When InOBr (space group Pmmn) (+3% uniaxial strain along [010]) is calculated with vdW-DF-cx, the lowest zone-centre optic mode frequency (negative when imaginary) is 48.53 cm⁻¹.
We ran WC on Si2N2O (space group Cmc21) and found that its theoretical minimum direct energy gap is 5.115 eV.
When ScAl2BN4 (space group Pm) is calculated with PBE0, the theoretical minimum direct energy gap is 5.078 eV.
When gamma-GaSe (space group R3m) (+1.5% biaxial strain in the (0001) plane) is calculated with LDA, the strain-induced change in total energy is 3.883 meV per atom and the mean biaxial stress (tension positive) is 1.708 GPa.